Computed values

Crystal, System, Theory, Remark, ¹⁷O QCC (C_Q) [MHz]
amorphous InGaZnO4, "O atom (bonded to 2 In and 2 Ga; 3.82 Å from the defect) at interstitial H (charge +1; as a hydroxyl; nearest metals Zn at 2.2 Å, Zn at 2.4 Å, In at 2.5 Å, Ga at 2.7 Å and Ga at 2.8 Å)", HSE06 on r²SCAN geometries, such values missed their lab check; a learned potential made the glass, 1.68